With r²SCAN+rVV10, we obtain for an antiparallel PtSe2 bilayer at the midpoint of the sliding path from AbC AcB to AbC BaC (compressed along the stacking direction at 2 GPa, stacking written bottom first, anions in caps) (remark: not checked against measurements) a relative energy (enthalpy) vs. AbC AcB stacking of 44.47 meV per unit cell and a vertical distance between the nearest atomic planes of adjacent layers of 2.849 Å.